DFT results

PBEsol ΔSCF on r2SCAN+rVV10 geometries run on clean (111) surface of aluminum, surface Al atom (bonded to 8 Al, and to Co of the adsorbate; 0.2 Å above the adsorbate-free surface's top heavy atom; one of 2 alike) beside the adsorbed product of the step CCTBA → CO* + C11H10Co2O5* (CCTBA dissociates at its Co-C bond), adsorbed at an areal density of 0.91/nm² (remark: its lab check passed, but had no case like this; the product may have lower forms) finished: core-level Al 2p3/2 binding energy (from the Fermi level, calibrated to one measured line) = 72.86 eV, core-level Al 2p3/2 binding-energy shift (relative to the substrate's own line) = 0.22 eV